Computed values

Task: estimate the HSE06 ΔSCF result for a Si atom (bonded to 1 H at 1.74 Å and 4 C at 1.89 to 1.97 Å; bonded to the added H; 3.7 Å into the 4H-SiC from the interface) at interstitial H (charge -1; 3.7 Å into the 4H-SiC from the interface) in a stack of nitrided SiO2/4H-SiC(11-20) (remark: atoms' shifts narrowly missed their lab check; one small model of the interface; the frozen core made Si's shifts 12% too large in test molecules).
Answer: shift in the silicon 2p core-electron binding energy from its mean inside the pristine 4H-SiC -0.50 eV

Q: What does HSE06 ΔSCF give for a Si atom (bonded to 4 Si at 2.34 to 2.35 Å; 2.6 Å from the defect's centre; 8.7 Å into the Si from the interface) at interstitial H (charge -1; 8.4 Å into the Si from the interface) in a stack of SiO2/Si(110) stack (remark: atoms' shifts narrowly missed their lab check; one small model of the interface; the frozen core made Si's shifts 12% too large in test molecules)?
A: The Si 2p chemical shift relative to the same atom in the absence of the defect is -0.56 eV.

Q: What does r2SCAN ΔSCF on HSE06 geometries give for a Si atom (bonded to 4 O at 1.58 to 1.68 Å; 2.8 Å from the defect's centre; 1.5 Å into the amorphous SiO2 from the SiO2/HfO2 interface nearest the channel's upper face) at an O vacancy (charge +2; 0.6 Å into the amorphous SiO2 from the SiO2/HfO2 interface nearest the channel's upper face) in a stack of HfO2/SiO2 on Si(110) (remark: atoms' shifts narrowly missed their lab check; one small model of the interface; includes a wider rearrangement of the stack; the frozen core made Si's shifts 12% too large in test molecules)?
A: The Si 2p chemical shift relative to the same atom in the absence of the defect is 1.12 eV.

Q: What does HSE06 ΔSCF give for a Si atom (bonded to 4 N at 1.73 to 1.80 Å; 1.7 Å from the defect's centre; 3.8 Å into the amorphous Si3N4 from the interface) at an N dangling bond (backed by two Si) (charge +1; spin moment 2 μB; 4.5 Å into the amorphous Si3N4 from the interface) in a stack of SiO2 on Si3N4 (remark: atoms' shifts narrowly missed their lab check; one small model of the interface; the mean of any spin-split line; its carriers may lie in a trap of the stack's own; this charge may be bound only by the small cell; the frozen core made Si's shifts 12% too large in test molecules)?
A: The Si 2p chemical shift relative to the same atom in the absence of the defect is 0.05 eV.